First-principles data

compound  space group  method  conduction-band effective mass [m_0]
BiGaO3  P21/c  DFT (r2SCAN)  1.50